Crystal & Case & Method & Remark & Result \\
\hline
amorphous oxide with a metal composition of In:Ga:Zn = 10:1:1 & O atom (bonded to 3 In and 1 Ga; 3.96 Å from the defect) at interstitial H (charge +1; as a hydroxyl; nearest metals Zn at 2.4 Å, In at 2.6 Å, Ga at 2.6 Å, In at 2.7 Å and In at 2.8 Å) & r²SCAN & such values missed their lab check; a learned potential made the glass & C_Q (e²qQ/h) of ¹⁷O 2.77 MHz; η (EFG) 0.85 \\
amorphous InGaZnO4 cooled from the melt at 270 K/ps & O atom (bonded to 2 In and 2 Ga; 2.79 Å from the defect) at an O vacancy (charge 0; the missing O was bonded to 2 In and 1 Ga; nearest metals In at 1.7 Å, In at 2.1 Å, Ga at 2.4 Å, Ga at 3.1 Å and Ga at 3.4 Å) & r²SCAN & such values missed their lab check; a learned potential made the glass; the structure isn't a minimum in HSE06 & C_Q (e²qQ/h) of ¹⁷O 2.10 MHz; η (EFG) 0.87 \\
amorphous In-Ga-Zn oxide (In:Ga:Zn = 1:1:4) & O atom (neighbours Zn at 1.92 Å (which has 4 O), Zn at 2.00 Å (4 O), Zn at 2.01 Å (4 O), Zn at 2.05 Å (4 O); 2.42 Å from the defect) at an O vacancy (charge +2; the missing O was bonded to 1 Ga and 3 Zn; nearest metals Zn at 2.2 Å, Zn at 2.4 Å, Ga at 2.4 Å, Zn at 2.6 Å and Ga at 3.1 Å) & r²SCAN & such values missed their lab check; a learned potential made the glass & C_Q (e²qQ/h) of ¹⁷O -1.44 MHz; η (EFG) 0.51 \\
am-Ga2O3 & O atom (bonded to 3 Ga at 1.86 to 1.96 Å) (the lower in coupling of 2 such), defect-free, melt-quenched sample 3 & HSE06 on r2SCAN geometries & such values missed their lab check; a learned potential made the glass & C_Q (e²qQ/h) of ¹⁷O 5.15 MHz \\
amorphous oxide with a metal composition of In:Ga:Zn = 2:1:3 & O atom (bonded to 1 In and 3 Zn at 1.96 to 2.18 Å), defect-free, melt-quenched sample 2 & r2SCAN with semicore states & such values missed their lab check; a learned potential made the glass & C_Q (e²qQ/h) of ¹⁷O -3.11 MHz \\
amorphous oxide with a metal composition of In:Ga:Zn = 2:1:1 & O atom (of a hydroxyl; neighbours Zn at 2.03 Å (which has 4 O), In at 2.21 Å (5 O), In at 2.38 Å (7 O); H at 0.969 Å; 0.97 Å from the defect) at an O vacancy holding two H (charge +2; as one H on metal and a hydroxyl; the missing O was bonded to 3 In and 1 Zn; nearest metals Zn at 1.8 Å, In at 2.1 Å, In at 2.4 Å, In at 2.4 Å and Ga at 3.8 Å) & HSE06 on r2SCAN geometries & such values missed their lab check; a learned potential made the glass & C_Q (e²qQ/h) of ¹⁷O -6.65 MHz; η (EFG) 0.43 \\
amorphous In-Ga oxide (In:Ga = 1:2) & O atom (bonded to 2 In and 1 Ga; 3.65 Å from the defect) at interstitial H (charge -1; as H on metal; nearest metals In at 1.8 Å, In at 2.0 Å, Ga at 2.8 Å, In at 3.0 Å and In at 3.6 Å) & r²SCAN & such values missed their lab check; a learned potential made the glass; usually not the lowest form at this charge; includes a lasting rearrangement of the glass & C_Q (e²qQ/h) of ¹⁷O 4.57 MHz; η (EFG) 0.53 \\
amorphous In-Ga-Zn oxide (In:Ga:Zn = 1:1:2) & O atom (bonded to 1 In, 1 Ga and 1 Zn at 1.78 to 2.10 Å), defect-free, quenched sample 5 & r²SCAN & such values missed their lab check; a learned potential made the glass; the sign means little, as η is near 1 & C_Q (e²qQ/h) of ¹⁷O 4.12 MHz; η (EFG) 0.99 \\
amorphous oxide with a metal composition of In:Ga:Zn = 4:2:3 & O atom (bonded to 1 In and 2 Zn; 3.11 Å from the defect) at interstitial H (charge -1; as H on metal; nearest metals In at 1.9 Å, In at 1.9 Å, Zn at 3.5 Å, Zn at 3.5 Å and In at 3.6 Å) & HSE06 on r2SCAN geometries & such values missed their lab check; a learned potential made the glass; usually not the lowest form at this charge; includes a lasting rearrangement of the glass & C_Q (e²qQ/h) of ¹⁷O 5.92 MHz \\
amorphous oxide with a metal composition of In:Ga:Zn = 2:1:2 & O atom (bonded to 2 In and 2 Zn; 2.80 Å from the defect) (the lower in coupling of 2 such) at an O vacancy (charge +2; the missing O was bonded to 1 Ga and 3 Zn; nearest metals Ga at 1.8 Å, Zn at 2.0 Å, Zn at 2.2 Å, Zn at 2.7 Å and In at 3.6 Å) & r²SCAN & such values missed their lab check; a learned potential made the glass & C_Q (e²qQ/h) of ¹⁷O 1.40 MHz; η (EFG) 0.22 \\
amorphous oxide with a metal composition of In:Ga:Zn = 1:2:1 & O atom (bonded to 3 Ga; 3.39 Å from the defect) at interstitial H (charge -1; as H on metal; nearest metals In at 1.8 Å, In at 2.6 Å, In at 3.2 Å, In at 3.4 Å and Ga at 3.4 Å) & r²SCAN & such values missed their lab check; a learned potential made the glass; usually not the lowest form at this charge & C_Q (e²qQ/h) of ¹⁷O 5.89 MHz; η (EFG) 0.16 \\
amorphous In-Zn mixed oxide with a molar In-to-Zn ratio of 5:1 & O atom (bonded to 3 In; 2.88 Å from the defect) at an O vacancy (charge +2; the missing O was bonded to 2 In and 1 Zn; nearest metals In at 1.9 Å, Zn at 2.0 Å, In at 2.2 Å, In at 3.0 Å and In at 3.2 Å) & r²SCAN & such values missed their lab check; a learned potential made the glass; the structure isn't a minimum in HSE06 & C_Q (e²qQ/h) of ¹⁷O 4.78 MHz; η (EFG) 0.35 \\
amorphous oxide with a metal composition of In:Ga:Zn = 2:3:1 & O atom (bonded to 1 In and 2 Ga; 2.55 Å from the defect) at interstitial H (charge +1; as a hydroxyl; nearest metals Ga at 2.6 Å, Zn at 2.6 Å, Ga at 2.6 Å, Ga at 2.9 Å and Ga at 3.3 Å) & HSE06 on r2SCAN geometries & such values missed their lab check; a learned potential made the glass & C_Q (e²qQ/h) of ¹⁷O 6.33 MHz \\
amorphous In-Ga-Zn oxide (In:Ga:Zn = 3:1:2) & O atom (bonded to 2 In and 1 Ga; 3.02 Å from the defect) at an O vacancy holding one H (charge +1; as H on metal; the missing O was bonded to 4 In; nearest metals In at 2.0 Å, In at 2.3 Å, In at 2.4 Å, In at 2.4 Å and In at 3.4 Å) & LAK on r2SCAN geometries & such values missed their lab check; a learned potential made the glass; the structure isn't a minimum in HSE06; includes a lasting rearrangement of the glass & C_Q (e²qQ/h) of ¹⁷O 4.04 MHz \\
amorphous In-Zn mixed oxide with a molar In-to-Zn ratio of 1:5 & O atom (bonded to 1 In and 3 Zn at 1.96 to 2.22 Å), defect-free, melt-quenched sample 1 & r²SCAN & such values missed their lab check; a learned potential made the glass & C_Q (e²qQ/h) of ¹⁷O 1.35 MHz; η (EFG) 0.81 \\
amorphous oxide with a metal composition of In:Ga:Zn = 3:1:1 & O atom (bonded to 2 In and 1 Zn at 1.91 to 2.03 Å), defect-free, melt-quenched sample 1 & HSE06 on r2SCAN geometries & such values missed their lab check; a learned potential made the glass & C_Q (e²qQ/h) of ¹⁷O 4.24 MHz \\